Calculated properties

rigid-ion Morse (force field) gives diopside (CaMgSi₂O₆) (ε_biax = +2% in the (001) plane, all other strains zero) an energy relative to the unstrained structure of 6.302 meV per atom and an average in-plane normal stress (+ tensile, − compressive) of 4.202 GPa.

GGA-PBEsol gives In₄Ga₃PAs₆ [R3m, #160] (uniaxially strained by -0.5% along [0001]) an energy relative to the unstrained structure of 0.206 meV per atom and a uniaxial tensile stress (negative in compression) of -0.521 GPa.

MACE-MPA-0 (machine-learned potential) gives ZrTiSi2 [Pmn21] (-0.8% biaxial strain in the (001) plane) an energy relative to the unstrained structure of 2.158 meV per atom and an average in-plane normal stress (+ tensile, − compressive) of -2.713 GPa.

GFN1-xTB (tight binding) predicts that rock salt AgCl (uniaxially strained by +3% along [001]) has an energy relative to the unstrained structure of 4.439 meV per atom and a uniaxial tensile stress (negative in compression) of 2.110 GPa.

PET-MAD-S 1.6+D3(BJ) (machine-learned potential) gives Al₂O₃ [R3m, #160] (+2.4% strain along the [0001] axis, no transverse cell relaxation) an energy relative to the unstrained structure of 6.722 meV per atom and a uniaxial tensile stress (negative in compression) of 9.689 GPa.

PET-MAD-S 1.6 (machine-learned potential) gives sodalite-type Ca₄Al₆O₁₃ (-1% (001) biaxial strain) an energy relative to the unstrained structure of 1.237 meV per atom and an average in-plane normal stress (+ tensile, − compressive) of -1.323 GPa.

AM05 gives rutile SnO₂ (+1.2% [100]/[001] shear strain) an energy relative to the unstrained structure of 0.448 meV per atom and a τ_shear of 0.943 GPa.

LAK gives Hf2SnSiO8 [I-4m2] (+3% biaxial strain in the (001) plane) an energy relative to the unstrained structure of 21.51 meV per atom and an average in-plane normal stress (+ tensile, − compressive) of 9.689 GPa.

r2SCAN meta-GGA predicts that Si₂GeSn [Pm, #6] (+4.5% (010) biaxial strain) has an energy relative to the unstrained structure of 44.77 meV per atom and an average in-plane normal stress (+ tensile, − compressive) of 6.053 GPa.

MEAM (force field) gives Ti₅Co₁₁ [P4mm, #99] (+0.8% (100) biaxial strain) an energy relative to the unstrained structure of 0.966 meV per atom and an average in-plane normal stress (+ tensile, − compressive) of 1.599 GPa.

GGA-PBEsol predicts that AlBN₂ [P3m1, #156] (ε_biax = -3.6% in the (0001) plane, all other strains zero) has an energy relative to the unstrained structure of 43.84 meV per atom and an average in-plane normal stress (+ tensile, − compressive) of -25.42 GPa.

GGA-PBEsol gives cubic GaSb (uniaxially strained by -1.6% along [001]) an energy relative to the unstrained structure of 1.412 meV per atom and a uniaxial tensile stress (negative in compression) of -0.913 GPa.

PET-OMat-S (machine-learned potential) predicts that NaLiB₂O₄ [I4̄, #82] (uniaxially strained by -1.2% along [110]) has an energy relative to the unstrained structure of 0.696 meV per atom and a uniaxial tensile stress (negative in compression) of -2.246 GPa.

PET-MAD-S 1.6 (machine-learned potential) gives Ag₆GaSn [Pmm2, #25] (+3% (001) biaxial strain) an energy relative to the unstrained structure of 7.797 meV per atom and an average in-plane normal stress (+ tensile, − compressive) of 2.198 GPa.

GFN1-xTB (tight binding) predicts that In₃GaN₄ [Pm, #6] (+1.2% [010]/[100] shear strain) has an energy relative to the unstrained structure of 0.198 meV per atom and a τ_shear of 0.321 GPa.

GGA-PBEsol predicts that Ti2CGe MAX phase [P63/mmc] (+3% uniaxial strain along [0001], other dimensions held) has an energy relative to the unstrained structure of 9.280 meV per atom and a uniaxial tensile stress (negative in compression) of 8.503 GPa.